DFT results

Q: What does DFT (r2SCAN) give for CuYF6 (R-3, rhombohedral)?
A: The slope of E_g versus pressure is -22.9 meV/GPa, the calculated hydrostatic deformation potential of the gap (dE_g/dlnV) is 0.40 eV, the calculated a_V (lowest direct gap) is 0.36 eV, the volume scaling exponent of the magnetic moment is -0.02 and the K is 17.3 GPa.

Q: What does DFT (r2SCAN) give for BaMo2O11Se2 (Cmc21, orthorhombic)?
A: The slope of E_g versus pressure is -13.2 meV/GPa, the calculated hydrostatic deformation potential of the gap (dE_g/dlnV) is 0.64 eV, the calculated a_V (lowest direct gap) is 0.49 eV and the K is 48.1 GPa.

Task: estimate the r²SCAN+rVV10 result for Cs2ReO3Cl3 (Pnma).
Answer: slope of E_g versus pressure -28.1 meV/GPa, calculated hydrostatic deformation potential of the gap (dE_g/dlnV) 0.53 eV, calculated a_V (lowest direct gap) 0.53 eV and K 18.7 GPa

Q: What does r²SCAN+rVV10 give for Ca3SnSe4 (P4/mmm)?
A: The slope of E_g versus pressure is -54.5 meV/GPa, the calculated hydrostatic deformation potential of the gap (dE_g/dlnV) is 2.96 eV, the calculated a_V (lowest direct gap) is 2.97 eV and the K is 54.3 GPa.

Q: What does DFT (r2SCAN) give for Cs2Co3S4 (Ibam)?
A: The slope of E_g versus pressure is -62.2 meV/GPa, the calculated hydrostatic deformation potential of the gap (dE_g/dlnV) is 2.10 eV, the calculated a_V (lowest direct gap) is 2.22 eV, the volume scaling exponent of the magnetic moment is 0.30 and the K is 33.7 GPa.

Q: What does r²SCAN+rVV10 give for ZnMgSe2 (I-42d, tetragonal)?
A: The slope of E_g versus pressure is 76.6 meV/GPa, the calculated hydrostatic deformation potential of the gap (dE_g/dlnV) is -4.49 eV, the calculated a_V (lowest direct gap) is -4.49 eV and the K is 58.6 GPa.

Q: What does r²SCAN+rVV10 give for Sr4Te2SeS (P2/m, monoclinic)?
A: The slope of E_g versus pressure is -63.2 meV/GPa, the calculated hydrostatic deformation potential of the gap (dE_g/dlnV) is 2.69 eV, the calculated a_V (lowest direct gap) is 2.69 eV and the K is 42.5 GPa.

Task: estimate the DFT (r2SCAN) result for Ga2GeS (I-42d, tetragonal).
Answer: slope of E_g versus pressure 105 meV/GPa, calculated hydrostatic deformation potential of the gap (dE_g/dlnV) -6.76 eV, calculated a_V (lowest direct gap) -6.76 eV and K 64.6 GPa

Task: estimate the r²SCAN+U result for VNb2O6 (P42/mnm, tetragonal).
Answer: slope of E_g versus pressure -5.4 meV/GPa, calculated hydrostatic deformation potential of the gap (dE_g/dlnV) 1.06 eV, calculated a_V (lowest direct gap) 0.85 eV, volume scaling exponent of the magnetic moment 0.41 and K 197 GPa

Q: What does r²SCAN+rVV10 give for Re2SeS3 (P-1)?
A: The slope of E_g versus pressure is -59.5 meV/GPa, the calculated hydrostatic deformation potential of the gap (dE_g/dlnV) is 2.16 eV and the K is 36.3 GPa.

Task: estimate the DFT (r2SCAN) result for Ti2Li3Na5S8 (C2/c, monoclinic).
Answer: slope of E_g versus pressure -4.8 meV/GPa, calculated hydrostatic deformation potential of the gap (dE_g/dlnV) 0.15 eV, calculated a_V (lowest direct gap) -0.05 eV and K 31.6 GPa

Task: estimate the r²SCAN+rVV10 result for C6H12FeN8O8 (P-1, triclinic).
Answer: slope of E_g versus pressure -52.8 meV/GPa, calculated hydrostatic deformation potential of the gap (dE_g/dlnV) 0.90 eV, calculated a_V (lowest direct gap) 0.78 eV and K 17.1 GPa